Simulation summary

DFT-PBEsol predicts that Fe substituting for Mn in Y2ZnMnO6 (C2/m) (1 in 4) has a theoretical highest occupied to lowest unoccupied eigenvalue gap of 0.016 eV. DFT-HSE06 predicts that the (11-20) facet of Pb4SnSSe4 (R3m) (6.4 Å thin film) has an electron affinity (EA) of 3.74 eV. mTASK predicts that the (1 0 0) facet of BeAs2 (P21/c) (8.4 Å thin film) has an electron affinity (EA) of 3.14 eV. N12 gives Mg6STe5 (C2/m) an arithmetic mean of the Voigt and Reuss shear moduli of 35.17 GPa, an E_Hill of 85.82 GPa, a maximum phonon frequency at Γ (simulation cell) of 292.7 cm^-1, a Poisson's ratio νH in the Hill approximation of 0.220, a polycrystalline longitudinal sound velocity of 4.557 km s⁻¹ and a transverse acoustic velocity vT in polycrystalline form of 2.730 km s⁻¹. DFT-PBEsol predicts that RbSc5Te4Se4 (Cm) has a theoretical energy gap of 0.30 eV. rev-vdW-DF2 gives the (11-20) facet of Sr2AuN (R-3m) (5.7 Å thin film) a theoretical energy gap of 0.00 eV. DFT-r2SCAN predicts that a neutral N-site vacancy (V_N) (site 2 of 2) in Zr3N2 (R3m) (35-atom supercell) has an average outward displacement of the defect's nearest neighbors of 0.059 angstrom and a largest atomic shift in the host crystal of 0.082 angstrom. MS1 gives Ti2V2GeSi (P4mm) an electronic DOS in a window of about ±0.4 eV centered on the Fermi energy of 0.563 states/eV per atom. HISS+SOC predicts that the (11-20) facet of K6O2Se (P-31m) (6.9 Å thin film) has a theoretical energy gap of 2.14 eV. DFT (LDA) gives Sn incorporated on the As sublattice (Sn_As) in UAs (Pm-3m) (1 out of 16) an electronic DOS in a window of about ±0.4 eV centered on the Fermi energy of 2.568 states/eV per atom, a spin polarization P close to the Fermi level of 64.70 %, a total magnetization of the cell of 36.86 μB and a largest local magnetic moment (spin contribution) of 1.970 μB. DFT-PBEsol gives Co substituting for Ta in TaSi2 (P3212) (1 in 9) an electronic DOS in a window of about ±0.4 eV centered on the Fermi energy of 0.327 states/eV per atom. WC gives Sc incorporated on the Mg sublattice (Sc_Mg) in Rb2NaMgF6 (Fm-3m) (1 out of 4) (remark: doubtful: it includes the strain energy of another functional's geometry) a substitution energy E_sub of -6.20 eV. DFT (LDA) gives a neutral Ti-site vacancy (V_Ti) (site 3 of 3) in Ti5Ta3C4 (R3m) (24-atom host supercell, chemical potentials taken from the elemental phases) (remark: doubtful: it includes the strain energy of another functional's geometry) a defect formation enthalpy ΔHf of 5.05 eV. DFT-PBEsol predicts that Hf incorporated on the Nb sublattice (Hf_Nb) (site 1 of 2) in ZrNb2WN4 (P3m1) (1 out of 8) has an electronic DOS in a window of about ±0.4 eV centered on the Fermi energy of 0.313 states/eV per atom. vdW-DF2 gives HfCoSi (Pnma) a theoretical energy gap of 0.00 eV. PET-OMat-S (machine-learned potential) predicts that NaRhS2 (P-3m1) has an average volume per atom of 18.2 Å3/atom. vdW-DF predicts that Pt substituting for Au in NbAu2 (Cmcm) (1 in 24) (remark: doubtful: it includes the strain energy of another functional's geometry) has a substitution energy E_sub of -1.07 eV. optB86b-vdW gives a neutral Co-on-Ni antisite (Co_Ni) in NiCo2Te4 (I41/amd) (28-atom supercell) an electronic DOS in a window of about ±0.4 eV centered on the Fermi energy of 0.531 states/eV per atom. DFT-PBEsol gives a neutral Ag-site vacancy (V_Ag) (14-fold site) in Mg4Ag3Ge (R-3m) (32-atom host supercell, chemical potentials taken from the elemental phases) a defect formation enthalpy ΔHf of 0.53 eV. DFT-PBEsol gives a substitutional sodium dopant in α-cobalt metal (P6_3/mmc) (1 in 36) an electronic DOS in a window of about ±0.4 eV centered on the Fermi energy of 1.013 states/eV per atom, a spin polarization P close to the Fermi level of -47.74 %, a total magnetization of the cell of 55.45 μB and a largest local magnetic moment (spin contribution) of 1.659 μB. HSE12s predicts that the (11-20) facet of ordered CaAuP0.5Sb0.5 (P3m1) (4.4 Å thin film) has a theoretical minimum direct band gap of 1.051 eV. DFT-r2SCAN predicts that the (1 0 0) facet of La2Ni2Au (Cmmm) (7.8 Å thin film) has a surface formation energy of 1.20 J/m². HISS predicts that MgCuVO4 (Cmcm) has a theoretical largest eigenvalue gap in the neighborhood of the Fermi level of 3.422 eV and a theoretical highest occupied to lowest unoccupied eigenvalue gap of 3.422 eV. WC gives ordered Ba4Si0.5Ge0.5Br4 (P-1) a theoretical energy gap of 0.79 eV.